Task: estimate the vdW-DF result for AgSn$_{2}$ in Fm$\bar{3}$m ((111) biaxial strain, ε = +1.6%).
Answer: theoretical E$_{g}$ 0.00 eV

Task: estimate the LDA result for Zr$_{2}$SSe$_{3}$ in C2/m.
Answer: theoretical E$_{g}$ 0.33 eV

Q: What does rVV10 give for AlSnSe$_{3}$ in P$\bar{3}$1m (remark: doubtful: the gap is so narrow that the bands may be crossed or inverted)?
A: The theoretical E$_{g}$ is 0.06 eV.

Task: estimate the HSE06+D3(BJ) result for Ga$_{3}$Al$_{3}$TeSe$_{2}$S$_{3}$ in P31m.
Answer: theoretical E$_{g}$ 1.80 eV

Task: estimate the PBEsol0 result for PbMgS$_{2}$ in R$\bar{3}$m.
Answer: theoretical E$_{g}$ 1.93 eV

Q: What does HSE06+D3 give for BaSeSO6 in R3 (+0.8% biaxial strain in the (0001) plane)?
A: The theoretical E$_{g}$ is 5.51 eV.

Q: What does B3LYP give for B$_{2}$NP in P$\bar{4}$m2 ((001) biaxial strain, ε = -2%)?
A: The theoretical E$_{g}$ is 2.18 eV.

Task: estimate the PBEsol result for SrIrZn in P$\bar{6}$m2.
Answer: theoretical E$_{g}$ 0.00 eV

Q: What does TASK give for Si2C3 in I-4m2 (at 5 GPa)?
A: The theoretical E$_{g}$ is 1.64 eV.

Q: What does HSE06 give for Ba$_{5}$Bi$_{2}$OS in P4/mmm?
A: The theoretical E$_{g}$ is 1.04 eV.

Task: estimate the HSE03 result for BaAl in Pm$\bar{3}$m (lattice fixed to that of BaMg).
Answer: theoretical E$_{g}$ 0.00 eV

Task: estimate the DD-RSH-CAM+SOC result for Y2HfZrN2O4 in C2 (on the lattice of La2HfZrN2O4).
Answer: theoretical E$_{g}$ 4.12 eV

Task: estimate the rVV10 result for Pt$_{2}$Se$_{2}$ClF$_{3}$ in P1 (lattice fixed to that of Pt$_{2}$Te$_{2}$ClF$_{3}$).
Answer: theoretical E$_{g}$ 1.50 eV

Task: estimate the r²SCAN result for CsRbLi$_{2}$Te$_{2}$ in P4mm.
Answer: theoretical E$_{g}$ 2.77 eV

Q: What does HSE06 give for MgGa2SiP4 in I-42m?
A: The theoretical E$_{g}$ is 2.22 eV.

Task: estimate the vdW-DF3-opt1 result for LaRh$_{2}$Zn$_{3}$ in P6/mmm.
Answer: theoretical E$_{g}$ 0.00 eV